Relaxed structures from a DFT study of interstitial Ge at the 30° Shockley partial in Si (Fd-3m)

They can include metastable forms and reference structures, such as a clean host or a free molecule. Learned potentials proposed many of the starting structures, and made any amorphous part.

The defect in the perfect supercell (GeSi576, charge +2), relaxed in r2SCAN:
577
Lattice="20.0042 -18.8602 0 20.0042 18.8602 0 0 0 15.3993" pbc="T T T"
Si 20.001 -16.499 -0.001
Si 22.224 -15.716 -0.001
Si 15.557 -13.353 -0.001
Si 22.218 -13.36 -0.001
Si 17.779 -12.569 -0.001
Si 24.44 -12.576 0.002
Si 17.776 -10.213 -0.001
Si 24.422 -10.219 0.004
Si 13.335 -9.427 -0.002
Si 19.998 -9.427 -0.001
Si 26.637 -9.423 0.022
Si 13.334 -7.07 -0.002
Si 19.998 -7.071 -0.001
Si 26.651 -7.067 -0.001
Si 8.892 -6.285 -0.002
Si 15.557 -6.285 -0.001
Si 22.219 -6.282 -0.001
Si 28.869 -6.267 0.028
Si 8.89 -3.928 -0.002
Si 15.557 -3.928 -0.002
Si 22.221 -3.926 -0.001
Si 28.884 -3.909 -0.001
Si 35.569 -3.909 0.004
Si 4.448 -3.142 -0.001
Si 11.113 -3.144 -0.002
Si 24.442 -3.137 0
Si 31.101 -3.11 0.022
Si 4.444 -0.785 -0.001
Si 11.112 -0.787 -0.001
Si 24.446 -0.78 -0.002
Si 31.113 -0.755 0.004
Si 37.787 -0.776 -0.001
Si 0.003 0.005 -0.001
Si 6.667 -0.003 -0.001
Si 13.335 -0.005 -0.001
Si 20.003 0 -0.002
Si 26.668 0.007 -0.001
Si 33.341 0.013 0.002
Si 6.661 2.354 -0.001
Si 13.338 2.352 0
Si 20.007 2.357 -0.001
Si 26.671 2.364 -0.001
Si 33.34 2.37 -0.001
Si 8.886 3.133 -0.001
Si 15.561 3.133 -0.001
Si 22.228 3.145 -0.002
Si 28.893 3.151 -0.001
Si 35.563 3.151 -0.001
Si 8.876 5.491 0.004
Si 15.572 5.49 0.004
Si 22.231 5.502 -0.001
Si 11.109 6.248 0.001
Si 17.792 6.282 -0.001
Si 24.452 6.29 -0.002
Si 31.117 6.292 -0.001
Si 11.083 8.604 0.048
Si 17.798 8.638 0.004
Si 20.018 9.434 -0.001
Si 13.366 11.834 0.048
Si 20.012 11.791 0
Si 15.596 12.593 0.001
Si 22.234 12.578 -0.001
Si 22.229 14.934 -0.001
Si 17.791 15.727 -0.001
Si 13.4 9.388 0.107
Si 18.892 -15.713 1.924
Si 18.888 -13.356 1.924
Si 25.551 -13.362 1.925
Si 14.446 -12.568 1.924
Si 21.11 -12.572 1.925
Si 14.445 -10.212 1.924
Si 21.103 -10.215 1.926
Si 27.766 -10.223 1.93
Si 10.003 -9.427 1.923
Si 16.667 -9.427 1.924
Si 23.322 -9.427 1.93
Si 10.002 -7.07 1.923
Si 16.667 -7.07 1.923
Si 23.328 -7.07 1.924
Si 29.996 -7.063 1.935
Si 12.224 -6.285 1.923
Si 18.889 -6.285 1.924
Si 25.549 -6.279 1.929
Si 5.557 -3.927 1.923
Si 12.224 -3.929 1.923
Si 18.89 -3.928 1.923
Si 25.553 -3.922 1.924
Si 32.232 -3.907 1.929
Si 7.78 -3.143 1.923
Si 14.446 -3.144 1.923
Si 21.111 -3.141 1.924
Si 27.774 -3.132 1.929
Si 34.456 -3.13 1.929
Si 1.112 -0.782 1.924
Si 7.778 -0.787 1.924
Si 14.448 -0.788 1.924
Si 21.114 -0.784 1.923
Si 27.78 -0.775 1.924
Si 34.453 -0.773 1.925
Si 3.335 0.001 1.924
Si 10.001 -0.004 1.924
Si 16.67 -0.004 1.923
Si 23.335 0.004 1.924
Si 30 0.017 1.93
Si 36.677 0.008 1.925
Si 3.33 2.358 1.924
Si 9.999 2.353 1.926
Si 16.674 2.353 1.925
Si 23.339 2.36 1.923
Si 30.004 2.372 1.926
Si 36.673 2.365 1.924
Si 5.553 3.141 1.925
Si 12.223 3.132 1.925
Si 18.895 3.141 1.924
Si 25.56 3.148 1.924
Si 32.228 3.152 1.925
Si 12.225 5.49 1.935
Si 18.901 5.498 1.926
Si 25.563 5.505 1.923
Si 32.228 5.508 1.924
Si 7.77 6.281 1.929
Si 14.455 6.251 1.934
Si 21.121 6.288 1.924
Si 27.784 6.292 1.923
Si 21.124 8.644 1.925
Si 27.785 8.648 1.923
Si 16.709 9.438 1.934
Si 23.345 9.433 1.923
Si 16.683 11.794 1.935
Si 23.342 11.79 1.924
Si 18.905 12.581 1.925
Si 25.564 12.576 1.923
Si 18.898 14.938 1.926
Si 21.12 15.722 1.924
Si 29.983 -9.418 1.954
Si 32.211 -6.265 1.953
Si 14.514 8.6 2.025
Si 20.002 -16.499 3.849
Si 22.225 -15.715 3.849
Si 15.556 -13.354 3.849
Si 22.221 -13.359 3.849
Si 17.779 -12.57 3.849
Si 24.443 -12.573 3.85
Si 11.113 -10.212 3.848
Si 17.775 -10.213 3.849
Si 24.439 -10.217 3.85
Si 13.334 -9.427 3.848
Si 13.334 -7.07 3.848
Si 19.998 -7.071 3.849
Si 26.663 -7.069 3.85
Si 8.892 -6.285 3.848
Si 15.556 -6.285 3.848
Si 22.22 -6.283 3.85
Si 8.89 -3.928 3.848
Si 15.557 -3.929 3.848
Si 22.222 -3.926 3.849
Si 28.891 -3.919 3.85
Si 4.448 -3.141 3.848
Si 11.113 -3.144 3.848
Si 17.78 -3.144 3.848
Si 24.443 -3.138 3.85
Si 4.445 -0.784 3.849
Si 11.112 -0.787 3.849
Si 17.782 -0.788 3.847
Si 24.447 -0.781 3.849
Si 31.117 -0.773 3.849
Si 37.787 -0.779 3.849
Si 0.002 0.004 3.849
Si 6.667 -0.001 3.849
Si 13.335 -0.005 3.848
Si 20.003 0 3.848
Si 26.668 0.007 3.85
Si 33.34 0.009 3.85
Si 6.664 2.356 3.849
Si 20.007 2.357 3.848
Si 26.671 2.364 3.849
Si 33.339 2.366 3.849
Si 8.887 3.139 3.849
Si 22.228 3.145 3.848
Si 35.562 3.149 3.849
Si 22.232 5.501 3.848
Si 28.894 5.508 3.849
Si 17.789 6.283 3.85
Si 24.452 6.29 3.848
Si 31.117 6.292 3.849
Si 24.455 8.646 3.847
Si 26.676 9.434 3.848
Si 26.674 11.79 3.848
Si 22.233 12.578 3.849
Si 22.23 14.935 3.849
Si 17.787 15.725 3.849
Si 19.996 -9.427 3.85
Si 26.66 -9.426 3.854
Si 28.882 -6.276 3.857
Si 35.568 -3.919 3.851
Si 31.111 -3.13 3.853
Si 13.338 2.352 3.85
Si 15.562 3.13 3.852
Si 28.892 3.152 3.85
Si 8.885 5.496 3.851
Si 15.572 5.484 3.86
Si 11.107 6.28 3.853
Si 11.113 8.636 3.858
Si 17.804 8.641 3.86
Si 13.328 9.438 3.872
Si 20.021 9.434 3.852
Si 13.346 11.794 3.857
Si 20.012 11.791 3.85
Si 15.565 12.585 3.853
Si 18.892 -15.713 5.773
Si 18.889 -13.356 5.773
Si 25.554 -13.361 5.773
Si 14.446 -12.569 5.773
Si 21.111 -12.571 5.773
Si 14.444 -10.212 5.773
Si 21.108 -10.215 5.773
Si 27.776 -10.218 5.773
Si 10.002 -9.427 5.773
Si 16.665 -9.427 5.773
Si 23.33 -9.427 5.773
Si 29.996 -9.425 5.773
Si 10.002 -7.07 5.773
Si 16.667 -7.07 5.773
Si 23.331 -7.07 5.773
Si 30.004 -7.069 5.773
Si 12.224 -6.285 5.773
Si 18.889 -6.284 5.773
Si 25.551 -6.281 5.773
Si 32.222 -6.275 5.773
Si 5.558 -3.927 5.773
Si 12.224 -3.929 5.773
Si 18.89 -3.928 5.773
Si 25.555 -3.924 5.773
Si 32.231 -3.918 5.773
Si 7.78 -3.143 5.773
Si 14.446 -3.145 5.773
Si 21.111 -3.141 5.773
Si 27.776 -3.134 5.773
Si 34.453 -3.133 5.773
Si 1.112 -0.782 5.773
Si 7.778 -0.786 5.773
Si 14.448 -0.788 5.773
Si 21.114 -0.784 5.773
Si 27.781 -0.777 5.773
Si 34.453 -0.776 5.773
Si 3.334 0.002 5.773
Si 10.001 -0.003 5.773
Si 16.671 -0.008 5.773
Si 23.335 0.004 5.773
Si 30.002 0.009 5.773
Si 36.676 0.007 5.773
Si 16.677 2.347 5.773
Si 3.331 2.359 5.773
Si 10 2.354 5.773
Si 23.338 2.36 5.773
Si 30.005 2.366 5.773
Si 36.673 2.364 5.773
Si 5.553 3.143 5.773
Si 12.223 3.137 5.773
Si 18.896 3.14 5.773
Si 25.56 3.148 5.773
Si 32.227 3.15 5.773
Si 12.226 5.494 5.773
Si 18.902 5.497 5.773
Si 25.562 5.505 5.773
Si 32.228 5.507 5.773
Si 7.772 6.285 5.773
Si 14.447 6.28 5.773
Si 21.122 6.287 5.773
Si 27.783 6.293 5.773
Si 14.461 8.637 5.773
Si 21.131 8.644 5.773
Si 27.785 8.649 5.773
Si 16.679 9.436 5.773
Si 23.349 9.434 5.773
Si 16.679 11.792 5.773
Si 23.343 11.79 5.773
Si 18.901 12.58 5.773
Si 25.564 12.577 5.773
Si 18.897 14.937 5.773
Si 21.12 15.722 5.773
Si 20.002 -16.499 7.698
Si 22.225 -15.715 7.698
Si 15.556 -13.354 7.698
Si 22.221 -13.359 7.697
Si 17.779 -12.57 7.698
Si 24.443 -12.573 7.696
Si 11.113 -10.212 7.698
Si 17.775 -10.213 7.697
Si 24.439 -10.217 7.697
Si 13.334 -9.427 7.698
Si 19.997 -9.427 7.696
Si 26.66 -9.426 7.692
Si 13.334 -7.07 7.698
Si 19.998 -7.071 7.698
Si 26.663 -7.07 7.696
Si 8.892 -6.285 7.698
Si 15.556 -6.285 7.698
Si 22.22 -6.283 7.697
Si 28.882 -6.276 7.688
Si 8.89 -3.928 7.698
Si 15.557 -3.929 7.698
Si 22.222 -3.926 7.698
Si 28.891 -3.919 7.696
Si 35.568 -3.919 7.695
Si 4.448 -3.141 7.698
Si 11.113 -3.144 7.698
Si 17.78 -3.144 7.699
Si 24.443 -3.138 7.697
Si 31.111 -3.131 7.692
Si 4.445 -0.784 7.698
Si 11.112 -0.788 7.697
Si 17.782 -0.788 7.699
Si 24.447 -0.781 7.698
Si 31.117 -0.773 7.696
Si 37.787 -0.779 7.697
Si 0.002 0.005 7.697
Si 6.668 -0.001 7.698
Si 13.335 -0.005 7.698
Si 20.003 0 7.698
Si 26.668 0.007 7.697
Si 33.34 0.009 7.696
Si 6.664 2.356 7.697
Si 13.338 2.352 7.695
Si 20.007 2.357 7.698
Si 26.671 2.364 7.698
Si 33.34 2.366 7.698
Si 8.887 3.139 7.697
Si 15.562 3.129 7.694
Si 22.228 3.145 7.698
Si 35.562 3.149 7.698
Si 28.892 3.152 7.696
Si 8.885 5.496 7.695
Si 15.572 5.484 7.685
Si 22.232 5.501 7.698
Si 28.894 5.508 7.697
Si 11.107 6.28 7.693
Si 17.79 6.283 7.696
Si 24.453 6.29 7.698
Si 31.117 6.292 7.698
Si 11.113 8.636 7.688
Si 17.804 8.64 7.686
Si 24.455 8.646 7.699
Si 13.328 9.438 7.673
Si 20.021 9.434 7.694
Si 26.676 9.434 7.699
Si 13.346 11.794 7.688
Si 20.012 11.791 7.695
Si 26.674 11.79 7.698
Si 15.565 12.585 7.693
Si 22.233 12.578 7.698
Si 22.23 14.935 7.697
Si 17.787 15.725 7.697
Si 14.514 8.6 9.52
Si 18.892 -15.713 9.622
Si 18.888 -13.356 9.622
Si 25.551 -13.362 9.621
Si 14.446 -12.568 9.623
Si 21.11 -12.572 9.621
Si 14.445 -10.212 9.623
Si 21.103 -10.215 9.621
Si 27.766 -10.223 9.616
Si 10.003 -9.427 9.623
Si 16.667 -9.427 9.623
Si 23.323 -9.427 9.616
Si 29.983 -9.418 9.592
Si 10.002 -7.07 9.623
Si 16.667 -7.07 9.623
Si 23.328 -7.07 9.622
Si 29.996 -7.064 9.61
Si 12.224 -6.285 9.623
Si 18.889 -6.285 9.623
Si 25.549 -6.279 9.617
Si 32.212 -6.265 9.592
Si 5.557 -3.927 9.623
Si 12.224 -3.929 9.623
Si 18.89 -3.928 9.623
Si 25.553 -3.922 9.622
Si 32.232 -3.908 9.616
Si 7.78 -3.143 9.623
Si 14.446 -3.144 9.623
Si 21.112 -3.141 9.623
Si 27.774 -3.132 9.617
Si 34.456 -3.13 9.617
Si 1.112 -0.782 9.622
Si 7.778 -0.787 9.622
Si 14.448 -0.788 9.622
Si 21.114 -0.784 9.623
Si 27.78 -0.775 9.622
Si 34.453 -0.773 9.621
Si 3.335 0.001 9.622
Si 10.001 -0.004 9.622
Si 16.67 -0.004 9.623
Si 23.336 0.004 9.623
Si 30 0.016 9.616
Si 36.677 0.008 9.621
Si 3.33 2.358 9.622
Si 9.999 2.353 9.62
Si 16.674 2.353 9.621
Si 23.339 2.36 9.623
Si 30.004 2.372 9.621
Si 36.673 2.365 9.622
Si 5.553 3.141 9.622
Si 12.223 3.132 9.621
Si 18.895 3.141 9.623
Si 25.56 3.148 9.623
Si 32.228 3.152 9.622
Si 12.225 5.49 9.61
Si 18.901 5.498 9.62
Si 25.563 5.505 9.623
Si 32.228 5.508 9.623
Si 7.77 6.281 9.617
Si 14.455 6.251 9.612
Si 21.121 6.288 9.623
Si 27.784 6.292 9.623
Si 21.124 8.644 9.621
Si 27.785 8.648 9.623
Si 16.709 9.438 9.612
Si 23.345 9.433 9.623
Si 16.683 11.794 9.61
Si 23.342 11.79 9.622
Si 18.905 12.581 9.621
Si 25.564 12.576 9.623
Si 18.898 14.938 9.62
Si 21.121 15.722 9.622
Si 13.4 9.387 11.438
Si 20.001 -16.499 11.547
Si 22.224 -15.716 11.547
Si 15.557 -13.353 11.547
Si 22.218 -13.36 11.547
Si 17.779 -12.569 11.547
Si 24.44 -12.576 11.544
Si 11.113 -10.212 11.548
Si 17.776 -10.213 11.548
Si 24.422 -10.219 11.542
Si 13.335 -9.427 11.548
Si 19.998 -9.427 11.547
Si 26.638 -9.423 11.523
Si 13.334 -7.07 11.548
Si 19.998 -7.071 11.548
Si 26.651 -7.067 11.547
Si 8.892 -6.285 11.548
Si 15.557 -6.285 11.548
Si 22.219 -6.282 11.547
Si 28.869 -6.267 11.518
Si 8.89 -3.928 11.548
Si 15.557 -3.929 11.548
Si 22.221 -3.926 11.548
Si 28.884 -3.909 11.547
Si 35.569 -3.909 11.541
Si 4.448 -3.142 11.548
Si 11.113 -3.144 11.548
Si 17.779 -3.143 11.548
Si 24.442 -3.137 11.547
Si 31.101 -3.11 11.523
Si 4.444 -0.785 11.547
Si 11.112 -0.787 11.547
Si 17.782 -0.787 11.548
Si 24.446 -0.78 11.548
Si 31.113 -0.756 11.542
Si 37.788 -0.776 11.546
Si 0.003 0.005 11.547
Si 6.667 -0.003 11.547
Si 13.336 -0.005 11.547
Si 20.003 0 11.548
Si 26.668 0.007 11.547
Si 33.342 0.013 11.544
Si 6.661 2.354 11.547
Si 13.338 2.352 11.546
Si 20.007 2.357 11.547
Si 26.671 2.364 11.548
Si 33.34 2.37 11.547
Si 8.886 3.133 11.547
Si 15.561 3.133 11.547
Si 22.228 3.145 11.548
Si 28.893 3.151 11.547
Si 35.563 3.151 11.547
Si 8.876 5.491 11.541
Si 15.573 5.491 11.541
Si 22.231 5.502 11.547
Si 28.895 5.508 11.548
Si 11.109 6.248 11.545
Si 17.792 6.282 11.547
Si 24.452 6.29 11.548
Si 31.117 6.292 11.548
Si 11.083 8.603 11.497
Si 17.798 8.638 11.541
Si 24.454 8.646 11.548
Si 20.018 9.434 11.547
Si 26.675 9.434 11.548
Si 13.367 11.833 11.497
Si 20.012 11.791 11.545
Si 26.674 11.79 11.548
Si 15.596 12.594 11.544
Si 22.234 12.578 11.547
Si 22.229 14.934 11.547
Si 17.792 15.727 11.546
Si 18.894 -15.71 13.473
Si 18.89 -13.354 13.473
Si 25.537 -13.373 13.473
Si 14.446 -12.569 13.473
Si 21.112 -12.571 13.473
Si 27.652 -10.26 13.473
Si 14.445 -10.212 13.473
Si 21.106 -10.214 13.473
Si 29.872 -9.474 13.473
Si 10.003 -9.427 13.473
Si 16.667 -9.427 13.473
Si 23.326 -9.426 13.473
Si 10.002 -7.07 13.473
Si 16.667 -7.07 13.473
Si 23.327 -7.069 13.473
Si 29.944 -7.027 13.473
Si 12.224 -6.285 13.473
Si 18.889 -6.285 13.473
Si 25.547 -6.277 13.473
Si 32.227 -6.142 13.472
Si 5.557 -3.927 13.473
Si 12.224 -3.928 13.473
Si 18.89 -3.928 13.473
Si 25.552 -3.921 13.473
Si 32.228 -3.787 13.473
Si 7.78 -3.144 13.473
Si 14.446 -3.144 13.473
Si 21.111 -3.141 13.473
Si 27.772 -3.131 13.473
Si 34.48 -3.111 13.472
Si 1.11 -0.783 13.473
Si 7.777 -0.787 13.473
Si 14.448 -0.787 13.473
Si 21.114 -0.784 13.473
Si 27.779 -0.774 13.473
Si 34.459 -0.756 13.473
Si 3.333 -0.001 13.473
Si 10.001 -0.005 13.473
Si 16.67 -0.004 13.473
Si 23.335 0.004 13.473
Si 30 0.013 13.473
Si 36.683 0.015 13.473
Si 3.325 2.354 13.473
Si 9.998 2.352 13.473
Si 16.674 2.353 13.473
Si 23.339 2.361 13.473
Si 30.005 2.369 13.473
Si 36.675 2.371 13.473
Si 5.548 3.133 13.473
Si 12.223 3.126 13.473
Si 18.896 3.141 13.473
Si 25.56 3.148 13.473
Si 32.228 3.151 13.473
Si 12.225 5.483 13.473
Si 18.901 5.497 13.473
Si 25.562 5.505 13.473
Si 32.228 5.508 13.473
Si 14.451 6.248 13.473
Si 7.761 6.252 13.473
Si 21.122 6.288 13.473
Si 27.784 6.292 13.473
Si 14.507 8.604 13.472
Si 21.124 8.644 13.473
Si 27.785 8.648 13.473
Si 16.71 9.442 13.473
Si 23.345 9.433 13.473
Ge 12.218 10.222 13.472
Si 16.688 11.796 13.472
Si 23.342 11.79 13.473
Si 18.91 12.582 13.472
Si 25.564 12.576 13.473
Si 18.897 14.939 13.472
Si 21.121 15.721 13.473
Si 11.113 -10.212 15.398
Si 17.779 -3.143 15.398
Si 17.782 -0.787 15.398
Si 28.895 5.508 15.398
Si 24.454 8.647 15.398
Si 26.675 9.434 15.398
Si 26.674 11.79 15.398
